Calculations on Ge on In's site next to N on O's site in bixbyite In2O3 (Ia-3) (charge +1, spin 1/2, on the In site with 6 O at a mean 2.18 Å, about C1 symmetry, nucleus: In with 5 O at 2.13 to 2.32 Å and 1 N at 2.25 Å, 2.25 Å from the atom with the most spin) with DFT-HSE06 (remark: this charge is never the stable one; the isotropic part lacks core polarization) yield an isotropic ¹¹⁵In hyperfine coupling a of -148 MHz and an axial ¹¹⁵In hyperfine coupling b (A∥ = a + 2b) of -3.42 MHz.